First-principles data

compound & theory & remark & energy penalty for substitutional occupancy by O relative to its most stable state there [eV] & interstitial O energy relative to the most stable O site there [eV] \\
\hline
O diffusion along the Σ11 (113)[1-10] symmetric tilt grain boundary in fcc Cu & DFT-PBEsol & the same calculation in r2SCAN missed its lab check & 0.56 & 0.00 \\